Ca₂Ni₄AgSb₃ (calcium nickel silver antimonide) (P4̄m2, #115) was studied in hybrid DFT (HSE06), where its calculated E_gap equals 0.00 eV. Zn₂HgSe₃ (zinc mercury selenide) (P1, #1) was studied in EV93, where its m_h* (harmonic average over directions) equals 0.503 m₀.